At the DLPNO-CCSD(T)/CBS//B3LYP-D4 plus ωB97M-V/SMD solvation level, the aqueous reaction with reactants H2O and GeHF(GeH3)2 and products H2 and GeF(OH)(GeH3)2 (un-ionized molecules at 1 M in pure water, without explicit solvation) (remark: checked against only a few measurements) shows a ΔrG(25 °C) of -15.3 kJ/mol.

According to r2SCAN meta-GGA, amorphous AlN with one added Mg atom (charge state +2, averaged over cells) (remark: a learned potential made the glass) has an atoms-in-molecules charge of Mg at the migration TS of 1.68 e, a total spin magnetic moment at the top of the migration barrier of 0 μ_B, a Mg nearest-neighbor distance at the top of the migration barrier of 1.92 Å and an E_strain(TS) of the amorphous host, migration of 4.68 eV.

According to r2SCAN+SOC + Boltzmann transport with a constant mean free path, Hf5CuPb3 [P63/mcm, #193] (structure optimized with r2SCAN) (remark: the same calculation in r2SCAN missed its lab check; a component's sign depends on the scattering that is assumed; may not be converged; so anisotropic that a polycrystal's value can lie far from the mean) has an ordinary low-field Hall coefficient RH for B ∥ a at 295 K (negative for electrons) of -0.459 ×10⁻¹⁰ m³/C, an ordinary weak-field Hall coefficient at 295 K with the field along the c axis (negative for electron-like carriers) of -0.518 ×10⁻¹⁰ m³/C and a directionally averaged low-field Hall coefficient R0 at T = 295 K of -0.479 ×10⁻¹⁰ m³/C.

According to HSE06 hybrid DFT, the Zr_Hf defect in ferroelectric orthorhombic hafnium oxide (remark: less sure for a partly filled d or f shell; the carriers may be the host's own; a charge may not be stable; the host's gap may be too narrow) has a (4−/0) charge transition level above the VBM of 5.59 eV and a (4−/0) charge transition level below the CBM of 0.48 eV.